We ran the Bethe-Salpeter equation (on r2SCAN's bands) on monoclinic F7Hg2Sb (C2/m, No. 12) and found that its E_b^BSE (lowest singlet exciton) is 1.351 eV, its first bright exciton energy above S_1 is 0.000 meV, its total oscillator strength of the first bright excitonic transition is 3.68 per nm³, its lowest bright exciton oscillator strength for optimally polarised light is 11.0 per nm³ and its singlet–triplet exchange splitting of the lowest exciton is 891.1 meV.